Calculated properties

NaCdP (P63mc), neutral P interstitial, 24-atom cell by PBEsol+D3 (remark: doubtful: the moment doesn't fit the electron count, so bands are partly filled on this k-mesh) → net magnetic moment of the simulation cell (spin only) 0.643 μ_B, largest on-site spin moment 0.079 μ_B
Cd1 Cl2 (R-3m), point defect Cl_i (q = 0), supercell of 48 atoms by r2SCAN+D3(BJ)-ATM → net magnetic moment of the simulation cell (spin only) 1 μ_B, largest on-site spin moment 0.449 μ_B
CdHgSTe (R3m), Cu substituting for Cd, 1 in 7 by DFT-PBEsol (remark: doubtful) → net magnetic moment of the simulation cell (spin only) 0.220 μ_B, largest on-site spin moment 0.040 μ_B
S1 Se1 Te1 Zn3 (P3m1), point defect V_Zn (q = 0) (next to 3 S and 1 Se), supercell of 36 atoms by DFT-PBE (remark: doubtful: the moment doesn't fit the electron count, so bands are partly filled on this k-mesh) → net magnetic moment of the simulation cell (spin only) 0.686 μ_B, largest on-site spin moment 0.084 μ_B
Al2 Ga1 N3 (P3m1), point defect V_Al (q = 0) (site 1 of 4), supercell of 48 atoms by DFT (r2SCAN) → net magnetic moment of the simulation cell (spin only) 3 μ_B, largest on-site spin moment 0.553 μ_B
Ag1 Cr1 Se2 (R3m), point defect Co_Ag, +1% biaxial strain in the (0001) plane, 1/7 doping by DFT-PBE → net magnetic moment of the simulation cell (spin only) 23 μ_B, largest on-site spin moment 2.883 μ_B
Hf1 O8 Ti3 (Cmmm), point defect N_O (site 2 of 3), with 12.5% nitrogen by DFT-PBEsol → net magnetic moment of the simulation cell (spin only) 1 μ_B
β-TiCl3, point defect V_Ti (q = 0), supercell of 24 atoms by PBE+D3(BJ) (remark: doubtful) → net magnetic moment of the simulation cell (spin only) 0.000 μ_B
Al1 Sb1 (F-43m), point defect V_Al (q = 0), supercell of 32 atoms by PW91 (remark: doubtful) → net magnetic moment of the simulation cell (spin only) 0.003 μ_B, largest on-site spin moment 0.000 μ_B
Hf3 S5 Se1 (P3m1), point defect V_Se (q = 0), supercell of 36 atoms by PBE+D3(BJ) (remark: doubtful: the moment doesn't fit the electron count, so bands are partly filled on this k-mesh) → net magnetic moment of the simulation cell (spin only) 1.267 μ_B, largest on-site spin moment 0.185 μ_B
C2 Si1 Ti1 (P3m1), vanadium replacing Ti (site 2 of 3), 1 of 12 replaced by DFT-PBEsol (remark: doubtful: the moment doesn't fit the electron count, so bands are partly filled on this k-mesh) → net magnetic moment of the simulation cell (spin only) 0.878 μ_B, largest on-site spin moment 0.155 μ_B
O5 V2 (Pnma), point defect Cl_O (site 2 of 4), 1 of 20 replaced by DFT-PBE → net magnetic moment of the simulation cell (spin only) 1 μ_B
rhombohedral Al4C3 (R-3m), point defect Cu_i (q = 0), supercell of 28 atoms by PW91 (remark: doubtful) → net magnetic moment of the simulation cell (spin only) 0.000 μ_B, largest on-site spin moment 0.000 μ_B
zinc-blende AlP (F-43m), neutral Al vacancy, 54-atom cell by DFT-PBE (remark: doubtful: the moment doesn't fit the electron count, so bands are partly filled on this k-mesh) → net magnetic moment of the simulation cell (spin only) 1.25 μ_B, largest on-site spin moment 0.131 μ_B
Li1 O6 Sb1 Sn2 (R3), point defect Li_Sn (q = 0) (site 1 of 2), supercell of 30 atoms by hybrid DFT (HSE06) (remark: doubtful) → net magnetic moment of the simulation cell (spin only) 0.500 μ_B, largest on-site spin moment 0.148 μ_B
Ni3 Si1 W2 (P6_3/mmc), point defect V_Ni (q = 0), supercell of 36 atoms by DFT-PBE (remark: doubtful) → net magnetic moment of the simulation cell (spin only) 1.039 μ_B
La3 O6 Y1 (P3m1), point defect V_La (q = 0) (site 1 of 3), supercell of 40 atoms by r2SCAN+rVV10 → net magnetic moment of the simulation cell (spin only) 3 μ_B, largest on-site spin moment 0.653 μ_B
Ge3 N4 (I-43d), point defect F_i (q = 0), supercell of 28 atoms by RPBE → net magnetic moment of the simulation cell (spin only) 1 μ_B, largest on-site spin moment 0.122 μ_B
LaYAl2O6 (R32), Si substituting for Al, 1 in 8 by DFT (LDA) (remark: doubtful) → net magnetic moment of the simulation cell (spin only) 0.000 μ_B, largest on-site spin moment 0.000 μ_B
zinc-blende CdS (F-43m), point defect V_Cd (q = 0), supercell of 32 atoms by DFT-PBEsol (remark: doubtful: the moment doesn't fit the electron count, so bands are partly filled on this k-mesh) → net magnetic moment of the simulation cell (spin only) 0.642 μ_B, largest on-site spin moment 0.061 μ_B
Co1 Cu1 Li4 O4 (P2/m), point defect Cu_Co (q = 0), supercell of 40 atoms by DFT-PBE (remark: doubtful) → net magnetic moment of the simulation cell (spin only) 8.001 μ_B
TiO2 (P6222), N substituting for O, 16.7% N by DFT-PBEsol → net magnetic moment of the simulation cell (spin only) 1 μ_B, largest on-site spin moment 0.554 μ_B
Ge2 Hf2 Ni1 Pt1 (P-4m2), point defect Ag_Ni, 1 of 4 replaced by DFT-PBE (remark: doubtful) → net magnetic moment of the simulation cell (spin only) 0.155 μ_B, largest on-site spin moment 0.016 μ_B
CrFeO3 (R-3), Co substituting for Fe, 1 in 8 by DFT (r2SCAN) → net magnetic moment of the simulation cell (spin only) 15 μ_B, largest on-site spin moment 3.766 μ_B
Al1 O4 P1 (I-4), point defect Ge_Al, 1 of 5 replaced by DFT-PBE → net magnetic moment of the simulation cell (spin only) 1 μ_B, largest on-site spin moment 0.311 μ_B
Al1 Ga2 Sb3 (I-4m2), point defect V_Sb (q = 0) (next to 4 Ga), biaxially strained by -1% in the (001) plane, cell of 30 atoms by DFT (LDA) (remark: doubtful) → net magnetic moment of the simulation cell (spin only) 0.000 μ_B, largest on-site spin moment 0.000 μ_B
C1 O4 Si1 (I4_1md), point defect As_O (1-fold site), 1 of 16 replaced by revTPSS → net magnetic moment of the simulation cell (spin only) 1 μ_B, largest on-site spin moment 0.274 μ_B
Ga2SeS (P-6m2), neutral F interstitial, 32-atom cell by optB86b-vdW (remark: doubtful) → net magnetic moment of the simulation cell (spin only) 0.433 μ_B, largest on-site spin moment 0.015 μ_B
Pt1 S4 Sn1 (C2/m), point defect As_S (next to 2 Pt and 1 Sn), 1 of 24 replaced by PBE0 → net magnetic moment of the simulation cell (spin only) 0.999 μ_B, largest on-site spin moment 0.256 μ_B
Ni1 O8 Ta2 Ti1 (Imm2), point defect W_Ta (site 2 of 2), 1 of 6 replaced by vdW-DF-C09 → net magnetic moment of the simulation cell (spin only) 5 μ_B, largest on-site spin moment 1.394 μ_B
AlBN2 (Pm), neutral Al vacancy, 32-atom cell by DFT-PBEsol → net magnetic moment of the simulation cell (spin only) 1 μ_B, largest on-site spin moment 0.191 μ_B
NaReO4 (C2/c), neutral Na vacancy, 24-atom cell by DFT-PBEsol (remark: doubtful: it relaxed to a cell whose proportions differ from the given one's by over 8%) → net magnetic moment of the simulation cell (spin only) 0.999 μ_B, largest on-site spin moment 0.073 μ_B